crystal	system	method	remark	jump distance [Å]	max net atomic shift over the hop (glass atoms only) [Å]	saddle-point energy of that single hop relative to its higher-energy endpoint (lower-precision settings) [eV]	activation energy for that single hop out of the deeper well (coarser computational settings) [eV]
Al2SiO5 glass	one He atom, bottleneck of one cell, ring = 3 Al + 3 Si + 6 O, d(bottleneck center–nearest atom) = 1.71 Å in the unperturbed host, guest–host d_min = 2.24 Å for He···O	r2SCAN+rVV10	a learned potential made the glass	4.0	0.1	0.54	0.55
Si28B6P4O75 model of BPSG with three B and two P for every 14 Si	one Kr atom, one simulation cell's bottleneck, Si7B1O8 ring, centered 1.66 Å from the closest atom of the pristine glass, closest contact Kr···B = 2.58 Å	r2SCAN+rVV10	the glass is a bond-switching model	4.5	1.5	0.30	1.89